Simulation summary

Crystal; Symmetry; System; Method; Remark; Result; measured
CuAu2Te4; No. 12; (0 0 1) surface, 12.1 Å film; BEEF-vdW; -; electronic density of states near the Fermi level (within about 0.2 eV) 0.512 states/eV per atom; -
Ta3NbP4; No. 44; neutral P vacancy defect (v_{P}) (next to 1 Nb and 5 Ta), 32-atom cell; DFT (r2SCAN); -; "average displacement of first-nearest-neighbor atoms away from the defect site 0.018 Å; greatest distance moved by any host atom 0.059 Å"; -
PtSSe; -; Br substitutional on Se (Br_{Se}) in a sheet, 1 in 12; AM05; doubtful; vacuum work function 4.89 eV; -
Mg4Pt5Cu; No. 123; (1 0 1) surface, 11.6 Å film; hybrid DFT (HSE06); doubtful; electronic density of states near the Fermi level (within about 0.2 eV) 0.235 states/eV per atom; -
Ba2BiNbO6; No. 12; (0 1 0) surface, 9.0 Å film; DFT (r2SCAN); -; surface energy per unit area 0.85 J/m^2; -
La2Ir4Sn3Ge; No. 115; neutral Ir vacancy defect (v_{Ir}) (site 3 of 3), 30-atom cell, from the pure elements; hybrid DFT (HSE06); doubtful: it includes the strain energy of another functional's geometry; formation enthalpy 0.98 eV; -
Pb4SSe3; Imm2; neutral S vacancy, 32-atom cell, from the pure elements; DFT (r2SCAN); doubtful: it includes the strain energy of another functional's geometry; formation enthalpy 2.39 eV; -
Ba2Pd6GaAl; No. 148; (11-20) surface, 13.3 Å film; DFT (r2SCAN); doubtful: it includes the strain energy of another functional's geometry; surface energy per unit area 1.09 J/m^2; -
BaSrSnS4; No. 11; -; DFT (r2SCAN); -; mean atomic volume 28.8 A^3/atom; -
O1-nickel dioxide; No. 164; Pt substitutional on Ni (Pt_{Ni}), 1 in 9; LAK; -; "calculated largest energy gap near the Fermi level 1.155 eV; calculated E_gap (HOMO-LUMO) 1.155 eV"; -
Sn2PtS2Se4; No. 156; -; vdW-DF2; -; "calculated E_gap (HOMO-LUMO) 0.000 eV; calculated largest energy gap near the Fermi level 0.240 eV"; -
MgBiS2Br; -; (100)-oriented slab, about 13 Å thick (on the ordered crystal's own axes); DFT (r2SCAN); -; E_vac − E_VBM 5.41 eV; -
AgCu2; -; (11-20) film, about 8 Å thick ({211} on the underlying cubic axes), with Rh for the outermost Ag; DFT (r2SCAN); -; vacuum work function 4.66 eV; -
Zr3Ti2TaN6; No. 12; -; PET-OMAD-S (machine-learned potential); -; K_0 252 GPa; -
ZrSnS2Se2; C2/m; sheet, 2 layers; rVV10; doubtful: the cells may differ in a second way, such as a distortion that only some of them made, so their differences needn't come from the stated change; E_vac − E_CBM 6.15 eV; -
Ag12In3Sn; No. 69; neutral Ag vacancy defect (v_{Ag}) (next to 8 Ag and 4 In), 32-atom cell, from the pure elements; DFT (PBEsol); -; formation enthalpy 0.71 eV; -
CaLa3Pd12; No. 123; neutral Pd vacancy defect (v_{Pd}) (site 5 of 5), 32-atom cell; DFT (r2SCAN); -; "average displacement of first-nearest-neighbor atoms away from the defect site -0.016 Å; greatest distance moved by any host atom 0.095 Å"; -
Mg5CdS6; C2/m; (010) surface, 16.6 Å film; DFT (LDA); doubtful: it includes the strain energy of another functional's geometry; surface energy per unit area 1.08 J/m^2; -
Ba4BiI5; Immm; -; DFT (r2SCAN); -; CBM effective mass 0.45 m0; -
CuMnRhSe4; Imma; Sb substituting for Se (next to 1 Cu, 2 Mn and 1 Rh), 1 in 16; PET-OMat-S (machine-learned potential); not the ground state; substitutional energy 0.93 eV; -
NbVI6; No. 162; neutral Li interstitial defect (Li_{i}), 24-atom cell; HISS; doubtful; calculated largest energy gap near the Fermi level 0.696 eV; -
RuSeTe; No. 198; (0 0 1) surface, 6.2 Å film; hybrid DFT (HSE06); -; "mean nearest-neighbour (NN) spacing 2.465 Å; slab thickness d between the centres of the outermost atoms 4.614 Å; shortest interatomic distance 2.396 Å"; -
1T-platinum disulfide; -; Ir substitutional on Pt (Ir_{Pt}), 1 in 9; DFT (LDA); -; "calculated largest energy gap near the Fermi level 0.289 eV; calculated E_gap (HOMO-LUMO) 0.000 eV"; undoped PtS2 (P-3m1): band gap 0.95 eV
Ta5VMo4; No. 123; -; SevenNet-0 (machine-learned potential); -; lowest optical phonon frequency at Γ (imaginary shown as negative) 37.34 cm^-1; -